{"formula": "V4RhPt", "sg": "F-43m", "case": "+2.4% biaxial strain in the (001) plane", "xc": "r2SCAN meta-GGA", "volume [A^3/atom]": 13.6}
{"formula": "Ba₂Lu₂O₅", "sg": "Ima2", "case": "+0.75% biaxial strain in the (100) plane", "xc": "r2SCAN meta-GGA", "volume [A^3/atom]": 18.0}